{"compound": "Ca₃ZnIn₄N₄", "space_group": "I4mm, No. 107", "method": "PBEsol", "remark": "doubtful: the cell and its end members may not have kept one structure", "formation energy referenced to the P4/nmm phases of CaInN and ZnInN [meV atom⁻¹]": 47.97}